PBE0-D3(BJ) predicts that the gas-phase reaction WF6 + H2O → WF5(OH) + HF has a size of the imaginary frequency along the reaction coordinate at the transition state of 374 cm^-1, a d(O-H) of the breaking bond in the transition state of 1.309 Å, a d(W-F) of the breaking bond in the transition state of 2.220 Å, a transition-state F-H bond length (bond being formed) of 1.056 Å and a transition-state W-O bond length (bond being formed) of 2.028 Å.

DFT-PBEsol predicts that interstitial Fe in wurtzite AlN [P63mc] (neutral, 2 unpaired electrons) has a Fe–N interatomic distance (3 closest N neighbours) of 2.00 Å, a stretching force constant between iron and each of its 3 nearest nitrogen atoms of 9.1 eV/Å², a Fe–Al interatomic distance (3 closest Al neighbours) of 2.26 Å, a stretching force constant between iron and each of its 3 nearest aluminum atoms of 7.6 eV/Å², a distance from Fe to each of its 4th through 6th closest Al neighbors of 2.31 Å and a radial spring constant between iron and the 4th to 6th closest aluminum atoms of 7.1 eV/Å².

r2SCAN+rVV10 gives Au adatom on free-standing 1L 1H-WSe2 with one top-face Se atom exchanged for O (adatom arriving from the upper side, at its relaxed position) (remark: this method missed its lab check) a signed height from the midplane of the layer, positive above of 3.66 Å.

HSE06 on r2SCAN geometries predicts that an In atom (neighbours O at 2.07, 2.07, 2.08, 2.17 and 2.38 Å; nearest metal In at 3.20 Å; 3.88 Å from the defect) at interstitial H (charge 0; as H on metal; nearest metals Zn at 1.7 Å, Zn at 2.0 Å, Ga at 2.7 Å, Zn at 2.9 Å and In at 3.2 Å) in a-InGaZnO4 (remark: a learned potential made the glass; this form is never the stable one in HSE06) has a spin-up minus spin-down s-electron count in the atomic PAW sphere of -0.001 electrons, a p-orbital spin population in the atom's PAW sphere of -0.001 electrons and a d spin density integrated over the atom's PAW sphere of 0.000 electrons.